Computed values

## Cu diffusion along the Σ7 (0001) twist grain boundary in hcp Ru
RPBE results
remark: the same calculation in r2SCAN missed its lab check
migration barrier of the Cu_Ru–V_Ru complex in the [3-1-20] direction: 1.57 eV
migration barrier of the Cu_Ru–V_Ru complex in the [-15-40] direction: 1.57 eV